## In diffusion along the Σ5 (210)[001] symmetric tilt grain boundary in fcc Rh
PBEsol results
remark: the same calculation in r2SCAN missed its lab check
segregation energy from the energetically most favorable site in bulk rhodium (negative if exothermic): -0.84 eV